Calculated properties

YSi2(001) (I41/amd) grown on ZnS(10-10) (P63mc) [4H polytype]
functional: r2SCAN+rVV10
shortest interatomic distance across the interface: 2.51 Å
interface dipole: -0.621 eV

Fm-3m TiN(100) on I-42d AgAlSe2(101)
functional: r2SCAN+rVV10
shortest interatomic distance across the interface: 1.92 Å
interface dipole: -1.88 eV

Ir2Si(001) (Pnma) grown on CsN3(100) (I4/mcm)
functional: r2SCAN+rVV10
shortest interatomic distance across the interface: 2.11 Å
interface dipole: 2.47 eV

Ag(110) (Fm-3m) grown on PbBi2S4(100) (Pnma)
functional: r2SCAN+rVV10
shortest interatomic distance across the interface: 2.42 Å
interface dipole: -0.195 eV

P6/mmm TiB2(10-12) on P63/mmc AuSn(10-11), fit 2
functional: r2SCAN+rVV10
shortest interatomic distance across the interface: 2.15 Å

P4/nmm TaMoN(001) on P63mc CdS(11-20)
functional: r2SCAN+rVV10
shortest interatomic distance across the interface: 2.62 Å
interface dipole: -1.94 eV

LaZn(110) (Pm-3m) grown on CuAlTe2(110) (I-42d)
functional: r2SCAN+rVV10
shortest interatomic distance across the interface: 2.35 Å
interface dipole: -1.01 eV

Fm-3m Cu(100) on Pa-3 RuS2(100)
functional: r2SCAN+rVV10
shortest interatomic distance across the interface: 2.27 Å
interface dipole: 0.0538 eV

Cr3C(010) (Pnma) grown on La2SiO5(010) (P21/c)
functional: r2SCAN+rVV10
shortest interatomic distance across the interface: 1.84 Å
interface dipole: 1.79 eV

Fm-3m Ir(100) on Fm-3m MgO(100)
functional: r2SCAN+rVV10
shortest interatomic distance across the interface: 2.23 Å
interface dipole: 2.18 eV

NbN(100) (Fm-3m) grown on Al2O3(01-12) (R-3c)
functional: r2SCAN+rVV10
shortest interatomic distance across the interface: 2.09 Å
interface dipole: -0.561 eV

Lu(10-10) (P63/mmc) grown on ZnS(100) (F-43m)
functional: r2SCAN+rVV10
shortest interatomic distance across the interface: 2.62 Å
interface dipole: -2.42 eV

Pr(0001) (P63/mmc) grown on BAs(110) (F-43m)
functional: r2SCAN+rVV10
shortest interatomic distance across the interface: 2.52 Å
interface dipole: -1.82 eV

Cmcm ScSi(001) on Fm-3m CaF2(111), fit 3
functional: r2SCAN+rVV10
shortest interatomic distance across the interface: 2.10 Å
interface dipole: 1.13 eV

Sr2B2O5(101) (P21/c) grown on SiO2(10-10) (P3221)
functional: r2SCAN+rVV10
shortest interatomic distance across the interface: 1.62 Å
interface dipole: -4.48 eV

NbC(100) (Fm-3m) grown on AlAs(110) (F-43m)
functional: r2SCAN+rVV10
shortest interatomic distance across the interface: 2.16 Å
interface dipole: -1.08 eV

ScSi(001) (Cmcm) grown on ZrGeO4(001) (I41/a)
functional: r2SCAN+rVV10
shortest interatomic distance across the interface: 1.73 Å
interface dipole: -1.13 eV

SrSn(001) (Cmcm) grown on PbS(110) (Fm-3m)
functional: r2SCAN+rVV10
shortest interatomic distance across the interface: 2.81 Å
interface dipole: -0.904 eV

YSe(100) (Fm-3m) grown on Sr3SiO(100) (Pnma)
functional: r2SCAN+rVV10
shortest interatomic distance across the interface: 2.84 Å
interface dipole: 0.785 eV

TiSe(10-10) (P63/mmc) grown on NaF(100) (Fm-3m)
functional: r2SCAN+rVV10
shortest interatomic distance across the interface: 3.15 Å
interface dipole: 0.300 eV

YbSi2(10-11) (P6/mmm) grown on Sb2S3(100) (Pnma)
functional: r2SCAN+rVV10
shortest interatomic distance across the interface: 2.86 Å
interface dipole: -0.0552 eV

Na(110) (Im-3m) grown on Dy2O3(110) (Ia-3)
functional: r2SCAN+rVV10
shortest interatomic distance across the interface: 2.19 Å
interface dipole: 1.12 eV

Cu(111) (Fm-3m) grown on SrCuAs(0001) (P63/mmc)
functional: r2SCAN+rVV10
shortest interatomic distance across the interface: 3.02 Å
interface dipole: 2.82 eV

MoP(10-11) (P-6m2) grown on TlSe(211) (I4/mcm)
functional: r2SCAN+rVV10
shortest interatomic distance across the interface: 2.48 Å
interface dipole: -0.404 eV

CoPt(001) (P4/mmm) grown on SiSe2(010) (Ibam)
functional: r2SCAN+rVV10
shortest interatomic distance across the interface: 2.26 Å
interface dipole: -0.684 eV

Ag(111) (Fm-3m) grown on SrTa2O6(100) (Pnma)
functional: r2SCAN+rVV10
shortest interatomic distance across the interface: 2.41 Å
interface dipole: 1.11 eV

P63/mmc Nb2AlC(0001) on P3121 GaPO4(10-10), fit 2
functional: r2SCAN+rVV10
shortest interatomic distance across the interface: 2.23 Å
interface dipole: 0.768 eV

Pm-3m NdZn(100) on F-43m GaP(100)
functional: r2SCAN+rVV10
shortest interatomic distance across the interface: 2.46 Å
interface dipole: -1.80 eV

GaN(10-10) (P63mc) grown on SiO2(10-10) (P3221)
functional: r2SCAN+rVV10
shortest interatomic distance across the interface: 1.79 Å

Ti2AlC(0001) (P63/mmc) grown on SiC(110) (F-43m), lattice match 3
functional: r2SCAN+rVV10
shortest interatomic distance across the interface: 2.11 Å
interface dipole: -0.300 eV

Nb3Te(111) (Pm-3n) grown on PbTiO3(100) (P4mm)
functional: r2SCAN+rVV10
shortest interatomic distance across the interface: 2.06 Å
interface dipole: 0.0129 eV

Pm-3m LaCd(100) on P21/c HfO2(10-1)
functional: r2SCAN+rVV10
shortest interatomic distance across the interface: 2.39 Å
interface dipole: -0.0242 eV